Calculated properties

* K3Sb2 [P4/mbm]: r2SCAN mass per unit volume 2.91 g cm⁻³, cohesive energy (E_coh) 2.04 eV per atom, density of states at the Fermi energy 0.57 per eV per atom